formula; theory; shortest distance to an Cu atom at the transition state of the lowest-barrier hop [Å]; perpendicular height at the transition state for the most favourable hop, referenced to the clean surface's highest atom [Å]; atoms-in-molecules (AIM) charge at the saddle point of the minimum-barrier hop [e]; abs(ms) of the adatom from Hirshfeld partitioning, saddle point of the lowest-barrier hop [μ_B]
lone Ru atom adsorbed on Cu(111) with both in-plane lattice constants expanded by 1.5%; r2SCAN+rVV10; 2.39; 1.84; 0.08; 2.59